| Compound | Method | Remark | Activation barrier from the adsorbed reactant [eV] |
|---|---|---|---|
| elementary reaction AlH2(Cp)* → AlH(Cp)* + H* at the Al/Co-terminated (110) face of CoAl | optB88-vdW//rev-vdW-DF2 | the same calculation in rev-vdW-DF2 missed its lab check; an adsorbate's ring lies on the surface, and has nearly left its metal | 0.05 |